First-principles data

At the r2SCAN level, Rb2HPO4·2H2O [P21/c] shows a bulk over shear modulus of 3.36, a longitudinal sound speed of 3.76 km/s, a transverse sound speed of 1.73 km/s, a mean sound speed of 1.95 km/s, a Debye temperature of 252 K and a minimum lattice thermal conductivity of 0.75 W/(m K).
According to r2SCAN+rVV10, BaAg6Bi2 [P4/mmm] (remark: metallic, and in good metals electrons carry most of the heat) has a bulk over shear modulus of 3.61, a longitudinal sound speed of 2.96 km/s, a transverse sound speed of 1.33 km/s, a mean sound speed of 1.50 km/s, a Debye temperature of 155 K and a minimum lattice thermal conductivity of 0.38 W/(m K).